DFT results

Compound & Space group & Theory & Permittivity at 633 nm (ε1) & Permittivity at 633 nm (ε2) \\
\hline
Sc4IrCu3 & R-3m & r²SCAN & -1.7 & 10 \\
rhombohedral RuV$_3$Nb$_2$ & No. 166 & r²SCAN & 4.0 & 42 \\
tetragonal PdNi$_2$Cr & No. 123 & r²SCAN & -12 & 31 \\
LaRh2In5 & Immm & r²SCAN & -3.4 & 16 \\